Computed values

[a mean-field microkinetic model on RPBE//rev-vdW-DF2 (worse than guessing on published processes)] Ru thermal ALD process Ru(EtCp)2/NH3 on Ru(10-15), doses: 10 Pa for 2 s then 100 Pa for 10 s, with 5 s purges (remark: this model missed its lab check; every site acts as a step edge in the model; the precursor already loosens a ligand as it lands; the model has no sink for the precursor's carbon, so any that stays limits growth; no growth of Ru, with solid C favoured; that may be false, as this functional puts deposition too far uphill; not yet steady): net growth per cycle (GPC) of Ru at 100 °C = 0.0063 atoms/nm²